We ran r²SCAN+rVV10 on the tetragonal SrTiO3(001) surface with SrO termination, bare to begin with, plus 14.9 adsorbed HCl per nm² (surface unit cell of 1.21 nm²) (remark: a lower structure may exist; a rebuilt layer, which a real surface needn't reach) and found that its Bader charge state (average net charge) of newly added H attached to 1 O is 0.62 e and its mean H-O bond distance for added H coordinated to 1 O is 0.987 Å. We ran RPBE//rev-vdW-DF2 on the NiSi(010) surface step CH3CH2CH2N(CH3)CH3(ad) → CH3CHCH2N(CH3)CH3(ad) + H(ad) (Ni/Si-terminated, cell edges b < a < c) and found that its forward activation barrier from the adsorbed reactant is 1.16 eV and its TS energy vs. gas-phase reactant is 1.22 eV. When the reaction Si3H8* → SiH3SiHSiH3* + H* on Si-terminated MnP-type RhSi(011) (axes b < a < c) precovered with 4.4 CH2CHCH2 per nm² (1.58 nm² surface supercell) is calculated with harmonic transition-state theory on r²SCAN+rVV10//rev-vdW-DF2 (remark: the same calculation in rev-vdW-DF2 missed its lab check on clean surfaces' barriers; the layer rearranges into a higher form than its reference, and a lower one may exist; a pose with a barely broken bond is lower; an adsorbed state may be short-lived; the saddle has no imaginary mode on a rigid slab; the barrier may be too low, as DFT didn't follow the whole path), the log10 of the reverse rate constant in s⁻¹ at 300 °C, per site at unit coverages is -3.2. We ran RPBE on rescaled r²SCAN geometries on Cl trapped at a vacancy of Si in CoSi (P213) (Cl next to 7 Co and 3 Si, including the vacancy's formation, Cl taken from Cl2 gas, removed Si referred to the pure element) (remark: not checked against measurements) and found that its heat of solution without zero-point correction is 4.63 eV and its zero-point-corrected dissolution energy (zero-point term from r²SCAN) is 4.66 eV. When the complex formed by oxygen in an interstitial position and a phosphorus substitutional on silicon (O_{i}–P_{Si}) in β-silicon nitride (charge state 0, Cs symmetry) is calculated with r2SCAN meta-GGA, the length of the defect's O-P bond is 1.485 Å and the net μ_spin is 1 Bohr magnetons. When the SiH2CH3–H bond-breaking step SiH3CH3* → SiH2CH3* + H* on Si-terminated Mo3Si(110) with 3.0 CO nm⁻² preadsorbed (1.35 nm² surface supercell) is calculated with rev-vdW-DF2 (remark: not checked against measurements), the reaction energy relative to isolated adsorbed species, without coadsorbate interactions is -0.09 eV. When an H atom (of a hydroxyl; nearest O at 0.981 and 1.74 Å; its O has In at 2.10 Å (which has 5 O), In at 2.27 Å (6 O)) at interstitial H (charge +1; as a hydroxyl; nearest metals In at 2.6 Å, In at 2.6 Å, In at 2.6 Å, In at 2.7 Å and In at 2.8 Å) in amorphous In2O3 is calculated with r2SCAN meta-GGA (remark: such values missed their lab check, which had only other elements; a learned potential made the glass), the ²H QCC (C_Q) is 0.236 MHz and the quadrupole asymmetry parameter η is 0.05. When the decomposition of Al(CH3)2* to Al(CH3)* + CH3* on the (110) face of CoAl terminated by both aluminum and cobalt and carrying 14.3 Al adatoms per square nanometer (0.91 nm² surface supercell) is calculated with harmonic transition-state theory on r²SCAN+rVV10//rev-vdW-DF2 (remark: the same calculation in rev-vdW-DF2 missed its lab check on clean surfaces' barriers; an adsorbed state may be short-lived; no saddle, as the path falls straight to the products; the slab's lower magnetic state isn't used), the log₁₀ of the forward rate constant k_f (s⁻¹) at 200 °C is 13.0, the log₁₀ of the forward rate constant k_f (s⁻¹) at 300 °C is 12.9 and the log₁₀ of the forward rate constant k_f (s⁻¹) at 400 °C is 12.8. We ran r²SCAN+rVV10 on antipolar Pbca-HfO2 with 6.25% of the host cations replaced by scandium and 1.56% of the oxygen sites left vacant to compensate (in-plane cell vectors of the polar phase's (001) plane scaled by 0% biaxial strain, own orientation of lowest energy, one special quasi-random Hf30Sc2O63 cell) (remark: not checked against measurements) and found that its pseudocubic short-axis length is 5.019 Å, its middle pseudocubic lattice parameter is 5.048 Å and its longest pseudocubic lattice constant is 5.224 Å. We ran G0W0@ωB97X-D3(BJ)//ωB97X-D3(BJ) on gaseous CoOI2 (name: diiodooxocobalt) (remark: not checked against measurements; a ground state's spin is unsure) and found that its binding energy of the occupied level numbered 13 from the HOMO, degenerate sets counted once is 11.7 eV, its binding energy of the occupied level numbered 14 from the HOMO, degenerate sets counted once is 12.1 eV, its binding energy of the occupied level numbered 15 from the HOMO, degenerate sets counted once is 12.2 eV, its binding energy of the occupied level numbered 16 from the HOMO, degenerate sets counted once is 12.2 eV, its binding energy of the occupied level numbered 17 from the HOMO, degenerate sets counted once is 12.8 eV and its binding energy of the occupied level numbered 18 from the HOMO, degenerate sets counted once is 13.0 eV. We ran ωB97M-V/C-PCM//B3LYP-D4 on the Si(CH2CH2CF3)(CH3)2-OSiH3 cluster (model of a silylated oxide or low-k film) undergoing Si-O bond scission by H3O⁺ acid hydrolysis in water (3 added explicit waters, c(etchant) = 1 mol/L, along the associative path) (remark: this method missed its lab check; in ωB97M-V/SMD it lies below a neighboring minimum, so is no barrier from that side; probably too high, as the hydronium must stay beside the bond) and found that its Gibbs free energy of TS2 (Si–O bond cleavage) relative to the separated reactants at 25 °C is 99.9 kJ mol⁻¹. We ran r2SCAN meta-GGA on cleavage fracture on (100) planes in tetragonal copper dialuminide (I4/mcm) (C16 structure, cleavage through an atomic plane whose atoms are apportioned to both fragments, Al termination on both faces) (remark: this cut was chosen for its relaxed work, and a flat one may break fewer bonds) and found that its cleavage stress σ at an opening of 0.15 Å (unrelaxed) is 8.98 GPa, its cleavage stress σ at an opening of 0.3 Å (unrelaxed) is 15.0 GPa, its cleavage stress σ at an opening of 0.45 Å (unrelaxed) is 18.1 GPa, its cleavage stress σ at an opening of 0.6 Å (unrelaxed) is 19.2 GPa, its cleavage stress σ at an opening of 0.65 Å (unrelaxed) is 19.3 GPa and its cleavage stress σ at an opening of 0.8 Å (unrelaxed) is 18.8 GPa.